DFT results

r2SCAN meta-GGA gives a Hf-on-Sn substitution in L12 SnNi3 (1 in 8) a DOS within ~0.4 eV of EF of 0.745 states/eV per atom. vdW-DF2 gives a neutral vacant Cs site in IrKCs2H6 in Fm-3m (40-atom cell) a total spin magnetic moment of the cell of 1 μ_B and a maximum local spin moment of 0.189 μ_B. r2SCAN meta-GGA gives Ru substituting for Cd in chalcopyrite CdSnAs2 in I-42d (1 in 8) (remark: doubtful) a substitution energy E_sub of 1.22 eV. HSE06+D3(BJ) predicts that a sheet of GaInSe3 in Cmc2_1 (1 layer) has an electron effective mass of 0.26 m_0. r2SCAN meta-GGA gives a neutral vacant Al site (site 1 of 3) in Al8CoHf2 in P4/mmm (33-atom cell, from the pure elements) a formation energy of 1.32 eV. EAM (force field) predicts that a NiPd3PtFe5(110) slab in P4mm (7.5 Å film) has a surface energy σ of 1.89 J/m2. GGA-PBEsol gives a (100) film of Ga3Mn2Ti (about 8 Å thick ({110} on the underlying tetragonal axes)) (remark: doubtful) a magnetic moment per atom of 0.77 μB/atom. HSE12s gives the (010) surface of CaYCuTe3 in P21/m (8.4 Å film) a calculated Eg of 2.10 eV. r2SCAN+D3(BJ)-ATM predicts that the (100) surface of Pd3Ag4 in Immm (4.2 Å film) has a surface energy σ of 1.62 J/m2. r2SCAN meta-GGA predicts that an Al4RhGe(110) slab in I4_1/amd (8.4 Å film) has a DOS within ~0.2 eV of EF of 0.284 states/eV per atom. r2SCAN meta-GGA gives a neutral Li interstitial in Ba2SnTe3 in P-3m1 (24-atom cell, from the pure elements) a formation energy of -0.02 eV. GGA-PBEsol predicts that a Ni7Zr2(001) slab in C2/m (6.0 Å film) has an E_vac − EF of 4.98 eV. GGA-PBEsol gives Mn substituting for Ni in NiAu3 in C2/m (1 in 8) a DOS within ~0.4 eV of EF of 0.695 states/eV per atom, a spin polarization ratio near the Fermi energy of -3.36 %, a total spin magnetic moment of the cell of 4.294 μ_B and a maximum local spin moment of 4.116 μ_B. r2SCAN meta-GGA gives a Mo-on-Si substitution in β-YPS in C2/m (1 in 6) a substitution energy E_sub of 4.71 eV. rev-vdW-DF2 gives RaGa2Br6 in R3 (remark: doubtful: it includes the strain energy of another functional's geometry) a heat of formation of -1.43 eV per atom. HISS+SOC predicts that a CuGe2As3(010) slab in Imm2 (17.7 Å film) has an E_vac − EF of 4.84 eV. DFT-LDA predicts that Al3NiSr3Ge2 in P-62m (remark: doubtful: it includes the strain energy of another functional's geometry) has a heat of formation of -0.44 eV per atom. DFT-LDA gives the (0001) surface of NiSnSb in R-3m (21.1 Å film) a surface energy σ of 0.60 J/m2. rVV10 predicts that Sb2SSe2 in R3m (remark: doubtful: the gap is so narrow that the bands may be inverted) has an electron effective mass of 0.37 m_0. r2SCAN meta-GGA gives a S-on-O substitution (next to 1 Lu and 2 Ta) in LuTaO4 (lutetium orthotantalate) in C2/m (1 in 24) a calculated maximum gap around the Fermi energy of 3.424 eV and a calculated occupied-unoccupied gap of 3.424 eV. r2SCAN meta-GGA gives VTiO4 in I4_1md a length of lattice vector a of 6.445 Å and a c-axis lattice parameter of 5.852 Å. GGA-PBEsol predicts that the (001) surface of IrCo8 in I4/mmm (5.3 Å film) has a surface energy σ of 3.01 J/m2. LDA (VWN) gives Rh5V in Cmmm a DOS within ~0.2 eV of EF of 0.813 states/eV per atom. DFT-LDA gives a La2MgO4(110) slab in Cmce (10.0 Å film) an ionization potential of 5.03 eV.